DFT results

Within optB88-vdW//rev-vdW-DF2, the reaction CH3CH2CH3* → CH3CH2CH2* + H* on Ru(10-15) (remark: the same calculation in rev-vdW-DF2 missed its lab check) is found to have an E<sub>TS</sub> − E<sub>IS</sub>, with the adsorbed reactant as initial state of 0.55 eV and an E<sub>TS</sub> − E(gas-phase reactant) of -0.12 eV.
the reaction MoO(acac)2(OH)* → MoO2(acac)2* + H* on Mo(110) (acac: acetylacetonate) was studied in optB88-vdW//rev-vdW-DF2 (remark: the same calculation in rev-vdW-DF2 missed its lab check; the program warned about an electronic state), where its E<sub>TS</sub> − E<sub>IS</sub>, with the adsorbed reactant as initial state equals 1.16 eV.